First-principles data

scandium indium aluminum nitride (Sc2InAlN4) in R-3m, rhombohedral was studied in DD-r2SCANH, where its calculated band gap equals 2.60 eV. MoTa2W3 in Cmm2 was studied in PET-OMAD-S (machine-learned potential), where its lowest optical phonon at the zone centre (negative if imaginary) equals 54.03 cm⁻¹. Sn2GeSi in P3m1, trigonal (-0.75% biaxial strain in the (11-20) plane) was studied in HSE12s, where its density of states within about 0.2 eV of the Fermi level equals 0.150 states/eV per atom and its mean Fermi velocity equals 4.353 10⁵ m/s. Y2Na2S2TeSe in Amm2 was studied in r2SCAN+D3(BJ), where its formation energy equals -1.93 eV per atom. GaAl3As2Sb2 in P-4m2, tetragonal was studied in SCAN+rVV10, where its volume equals 25.6 Å³ per atom. RbCdIrI2Br2Cl2 in P1, triclinic was studied in r2SCAN, where its formation energy equals -1.08 eV per atom. magnesium zinc selenide (Mg3Zn2Se5) in I-4m2, tetragonal was studied in EV93, where its mean electronic relative permittivity equals 4.973, its long-wavelength refractive index (mean over directions) equals 2.230 and its birefringence (extraordinary less ordinary index) equals -0.033. Within PBEsol, BaPtSi3 in I4mm (remark: without LO-TO splitting) is found to have a highest zone-center phonon frequency of 342 cm⁻¹.